Simulation summary

We ran B3LYP-D4/C-PCM on TS3 (aq.) of Ge-O bond hydrolysis in cluster Ge(OH)3-OGe(OH)3 modelling GeO2 by neutral water (4 further explicit waters, in pure water, associative path; at this point: H transfer) and found that its r(Ge–O_leaving) is 1.992 Å and its imaginary frequency magnitude is 614 cm^-1.
We ran r2SCAN with HSE06 band edges on Nb on In's site in InAl3P4 (P-43m) (an ordered alloy) (remark: such peaks were too low in GaN) and found that its PL band maximum ħω_max for radiative capture of a CBM electron in charge state +1 is 1.23 eV.